Simulation summary

Compound & Space group & Case & Method & Mean density of states in a window of roughly ±0.4 eV centred on E$_F$ [states/eV per atom] \\
\hline
Ti5Ir3 & P4/mmm & Ru substituting for Ir (site 2 of 2), 1 in 12 & DFT-HSE06 & 0.311 \\
Ta2NbMo8 & C2/m & - & MVS & 0.502 \\